crystal; system; theory; remark; shortest bond from adsorbate N to surface Ta [Å]
atomic N adsorbed on bare θ-TaN(0001), ending in Ta; adsorbate loading of 1.12 per nm²; rev-vdW-DF2; the surface is metastable, as it has a lower form; 2.03